{"formula": "tetragonal CrCuFeNi", "sg": "P4mm, #99", "xc": "LDA", "magnetic moment [μB/atom]": 0.60}
{"formula": "orthorhombic Co7Fe", "sg": "Cmm2, #35", "xc": "PBE", "magnetic moment [μB/atom]": 1.70}
{"formula": "monoclinic Eu2GeSe4", "sg": "P21, #4", "xc": "PBE+U", "magnetic moment [μB/atom]": 2.00}
{"formula": "Fe2P-type Mn2P", "case": "keeping the Ru2P lattice", "xc": "PBEsol", "magnetic moment [μB/atom]": 1.64}
{"formula": "trigonal CoCuPt", "sg": "P3m1, #156", "case": "keeping the CoNiCu lattice", "xc": "SCAN", "magnetic moment [μB/atom]": 0.63}
{"formula": "tetragonal AgCo2Ni", "sg": "P4mm, #99", "case": "keeping the FeCo2Ni lattice", "xc": "revTPSS", "magnetic moment [μB/atom]": 0.94}
{"formula": "rhombohedral FeIr", "sg": "R-3m, #166", "xc": "LDA", "magnetic moment [μB/atom]": 0.00}
{"formula": "Fe3Si", "sg": "Pm-3n", "xc": "PBE", "magnetic moment [μB/atom]": 1.60, "experiment": "Fe3Si (D0_3 (AlFe3 type), Fm-3m): saturation moment per atom = 1.21 μB (6.5 K)"}